DFT results

## rhombohedral intermetallic TiNbNi$_{4}$Al$_{2}$ (#166)
PBE results
ΔH$_{f}$: -0.5 eV atom⁻¹

## orthorhombic Nb$_{4}$CO$_{3}$ (#47)
SevenNet-0 (machine-learned potential) results
ΔH$_{f}$: -1.2 eV atom⁻¹

## monoclinic intermetallic Ni$_{7}$AuIn$_{4}$ (#10)
LDA results
remark: doubtful: it includes the strain energy of another functional's geometry
ΔH$_{f}$: -0.1 eV atom⁻¹

## tetragonal intermetallic Pt$_{4}$AgCuIn$_{2}$ (#123)
PET-OMat-S (machine-learned potential) results
ΔH$_{f}$: -0.3 eV atom⁻¹

## CoNiC2 (P4/mmm)
AM05 results
ΔH$_{f}$: 1.2 eV atom⁻¹

## tetragonal intermetallic Ti$_{2}$Ni (#140)
PBEsol results
ΔH$_{f}$: -0.3 eV atom⁻¹
observed: Ti2Ni (Fd-3m): formation enthalpy -20 kcal/mol (298 K)

## monoclinic Co$_{8}$GeSi$_{7}$ (#8)
r²SCAN results
remark: doubtful: it includes the strain energy of another functional's geometry
ΔH$_{f}$: -0.4 eV atom⁻¹

## SnSi2Se6 (C2)
PW91 results
remark: doubtful: it includes the strain energy of another functional's geometry
ΔH$_{f}$: -0.3 eV atom⁻¹

## tetragonal WTaGe$_{2}$Si$_{2}$ (#123)
MACE-MPA-0 (machine-learned potential) results
ΔH$_{f}$: -0.2 eV atom⁻¹

## Bi4OSe5, sheet
r²SCAN results
remark: doubtful: it includes the strain energy of another functional's geometry
ΔH$_{f}$: -0.5 eV atom⁻¹

## Cu6InBi (Pmm2)
AM05 results
remark: doubtful: it includes the strain energy of another functional's geometry
ΔH$_{f}$: 0.1 eV atom⁻¹

## tetragonal GeBiSbSe$_{4}$ (#119)
PBEsol results
ΔH$_{f}$: -0.2 eV atom⁻¹